Computed values

cubic AgPdY2 [Fm-3m], fixed Sc2PdAg cell by PET-OMat-S (machine-learned potential) → bulk modulus 158 GPa
trigonal ordered NaTaSe1.5S0.5 [P3m1], (0001) plane strained biaxially by -1% by GLLB-SC (remark: doubtful) → hole mass (harmonic mean over directions) 0.486 m_e